Simulation summary

[HSE06+D3] NbSBr2 in C2, #5 (remark: doubtful): hole eff. mass (directional harmonic avg.) = 7.408 mₑ